* In-Ga-Sn compound InGa4Sn2 (space group #15): DFT (r2SCAN) ρλ along the worst axis 57.5 ×10⁻¹⁶ Ω m²
* scandium iron carbide Sc2Fe5C4 (space group #69): DFT (r2SCAN) ρλ along the worst axis 17.4 ×10⁻¹⁶ Ω m², current spin polarization -2 %